Formula, Space group, Case, Functional, Remark, Result
Cu2In3Sn, Fmm2, (001) surface, DFT (PBEsol), -, surface formation energy 0.67 J/m²
vanadium monoxide (VO), "Pm3̄m, no. 221", "double counting: following, bands: r2scan, kelvin: 600", r2SCAN+DMFT at 600 K, with mostly assumed scattering, electronic contribution to the thermal conductivity of the paramagnetic phase at 600 K (DMFT) 23.6 W m⁻¹ K⁻¹
ZnPd3O7, R-3, -, PBE0, -, theoretical minimum direct energy gap 3.70 eV; D_calc 6.38 g/cm^3; decomposition energy (negative if stable) 105 meV/atom
GaN₃Ra₃, "P6₃/m, no. 176", temperature: 300, r2SCAN meta-GGA, -, "four-phonon (4ph) share of scattering among the phonons responsible for heat transport at 300 K from the Peierls–Boltzmann equation in r2SCAN 10.1 %; phonon mean-free-path at a normalised accumulated thermal conductivity of 0.5 at 300 K (Peierls–Boltzmann equation, r²SCAN) 20.5 nm"